Computed values

Q: What does r2SCAN meta-GGA give for CaPbF6 (#225)?
A: The theoretical density is 3.74 g cm⁻³ and the E_coh per atom is 4.17 eV per atom.